aluminium nitride, substitutional Be on the Al site next to substitutional Hf on the Al site, charge 0, atom: Be with 4 N at 1.79 to 1.91 Å, part of the defect by HSE06 ΔSCF on r²SCAN geometries (remark: such values missed their lab check, which had only other elements) → Be 1s core-level binding energy shift relative to substitutional Be on the Al site in charge state -1 0.63 eV